Simulation summary

- surface reaction Rh(CH2CHCH2)2* + O* ⟶ Rh(CH2CHCH2)(CH2CHCH)* + OH* on the Rh(100) slab: rev-vdW-DF2 (remark: this method puts whole depositions too far uphill) reaction energy (each species adsorbed separately) -0.23 eV
- the reaction SiCl* + H* → HCl* + Si* on Co/Si-terminated CoSi2(110): RPBE//rev-vdW-DF2 (remark: not checked against measurements) reaction energy (each species adsorbed separately) 1.52 eV
- the reaction SiHCl3* → SiHCl2* + Cl* on Ni/Si-terminated NiSi(111) precovered with 1.3 iPr-amd per nm², 1.54 nm² cell, iPr-amd: N,N'-diisopropylacetamidinate: r2SCAN+rVV10//rev-vdW-DF2 (remark: not checked against measurements) reaction energy (each species adsorbed separately) -1.51 eV
- the reaction CHCHCC* → C2H2* + C2* on Al-terminated Ni2Al3(10-11): r2SCAN+rVV10//rev-vdW-DF2 (remark: not checked against measurements) reaction energy (each species adsorbed separately) 0.31 eV